Computed values

[r2SCAN+rVV10] wurtzite GaN with Mg on 25% of the cation sites and Mo on 8.33% of the cation sites, stress-free, one quasi-random Ga32Mg12Mo4N48 cell: average Bader charge of Ga = 1.65 e
[HSE06 on r2SCAN+rVV10 geometries] Fe in place of Ti paired with a vacancy of O at the 180° domain wall on (110) in tetragonal PbTiO3, with a and b clamped to SrTiO3, charge +1, defect at (0.5, 0.5, 0.5) and (0.5, 0.5, 0) of the non-polar parent's cell, one defect per 91 Å² of wall (remark: not checked against measurements; may not be converged with the cell's length): intrinsic domain-wall motion barrier (no defect) for the same wall area = 0.432 eV
[LAK on r2SCAN geometries] amorphous multicomponent oxide with In, Ga and Zn cations in a mole ratio of 1:4:1, O atom (bonded to 3 In; 3.96 Å from the defect) at an O vacancy (charge 0; the missing O was bonded to 3 Ga; nearest metals Ga at 1.4 Å, Ga at 1.7 Å, Ga at 2.0 Å, Ga at 3.3 Å and Ga at 3.7 Å) (remark: such values missed their lab check; a learned potential made the glass; includes a lasting rearrangement of the glass): ¹⁷O quadrupolar coupling constant C_Q = 4.66 MHz
[r2SCAN+rVV10//rev-vdW-DF2] SiHCl₂* on Si-terminated PtSi(011) (b < a < c) at a preadsorbed Pt coverage of 17.7 nm⁻², supercell area of 1.58 nm² (remark: the same calculation in rev-vdW-DF2 missed its lab check on clean surfaces; an adsorbed state may be short-lived): formation energy relative to HCl(g), SiH₄(g) and H₂(g) = -3.39 eV, change in adsorption energy relative to the clean surface (positive = weaker binding) = -0.54 eV
[r2SCAN meta-GGA] ZrC (zirconium carbide) (Fm3̄m), Si diffusion by exchange with a vacancy, on the Zr sublattice, in a pair with one Zr vacancy: Bader charge on Si in the most stable configuration = 2.72 e, magnetic moment of Si in the lowest-energy state = 0.02 Bohr magnetons, ground-state relaxation volume = 3.0 Å³, shortest Si-C distance in the lowest-energy state = 1.84 Å
[DD-RSH-CAM] ordered Ga₀.₂₅Al₀.₇₅P (P4̄3m), Ru dopant on an Al site (Ru_{Al}), chemically ordered alloy: closest ruthenium–phosphorus distance, charge state -2 = 2.36 Å, Ru off-site displacement, q = -2 = 0.00 Å
[rev-vdW-DF2] Ti(CH₃)Cl₃* fragmentation step giving TiCl₃* + CH₃* on a Ti₅Si₃(0001) slab with an Si/Ti mixed termination (remark: this method missed its lab check; the program warned about an electronic state; a stray imaginary mode, so a lower structure may lie near; it probably has a faster way to split): activation energy from the adsorbed reactant = 0.21 eV
[PBEsol ΔSCF on r2SCAN+rVV10 geometries] a-HfO₂ with F coverage of 6.7 nm⁻², surface Hf atom (bonded to 7 O, and to F of the adsorbate; 4.5 Å below the adsorbate-free surface's top heavy atom) beside reacted F2 (split into 2 × F (on Hf)), at a coverage of 0.84/nm² (remark: its lab check passed, but had no case like this; one small patch, and a learned potential made the glass; the surface is metastable, as it has a lower form; its calibration, in a metal, may not carry over; other products may be lower; less sure for a transition metal in a compound): Hf 4f7/2 BE (vs. E_vac of the adsorbate-free surface, one-point calibration to experiment) = 21.69 eV
[binary-encounter-Bethe (BEB) theory on G0W0 levels//ωB97X-D3(BJ)] gaseous Lu(OH), name: hydroxolutetium (remark: not checked against measurements): total cross section for ionization by electron impact at 50 eV = 7.31 Å², total cross section for ionization by electron impact at 70 eV = 7.47 Å², total cross section for ionization by electron impact at 100 eV = 7.25 Å², total cross section for ionization by electron impact at 200 eV = 6.10 Å², total cross section for ionization by electron impact at 500 eV = 4.12 Å², total cross section for ionization by electron impact at 1000 eV = 2.80 Å²
[HSE06 on r2SCAN geometries] amorphous multicomponent oxide with In, Ga and Zn cations in a mole ratio of 1:2:1, O atom (bonded to 1 In, 1 Ga and 1 Zn; 3.40 Å from the defect) at an O vacancy (charge 0; the missing O was bonded to 1 In and 2 Ga; nearest metals Ga at 1.4 Å, Ga at 1.5 Å, In at 3.3 Å, In at 3.4 Å and Ga at 3.5 Å) (remark: such values missed their lab check; a learned potential made the glass; includes a lasting rearrangement of the glass): ¹⁷O quadrupolar coupling constant C_Q = 3.77 MHz
[ωB97M-V/SMD//B3LYP-D4] the second transition state in the aqueous cleavage of the Si-N bond of Si(CH3)2(NH2)-NHSiH3 (a cluster model of SiCN) by H2F3⁻, 3 further explicit waters, etchant at 1 mol/L, associative path; at this point: H transfer: Si-N Wiberg bond order (bond to the leaving group) = 0.64, central Si atomic charge (IAO) = 1.62 e, IAO partial charge of the leaving nitrogen atom = -1.03 e
[r2SCAN ΔSCF on r2SCAN+rVV10 geometries] α-cristobalite SiO2(101) with 4.9 single silanols per nm², Ru atom (in C7H9O3Ru; bonded to 3 C, and to 2 O of the surface) of the adsorbed product of the step O-Ru(EtCp)* + O3 → O-Ru(EtCpO3)* (earlier: Ru(EtCp)(dmpd) binds at O-H and loses dmpd as Hdmpd; dmpd = 2,4-dimethylpentadienyl), coverage 0.61 per nm² (remark: its lab check passed, but had no case like this; its calibration, in a metal, may not carry over; the product may have lower forms; about the mean of a spin-split line; less sure for a transition metal in a compound): Ru 3d5/2 BE (vs. E_vac of the adsorbate-free surface, one-point calibration to experiment) = 286.81 eV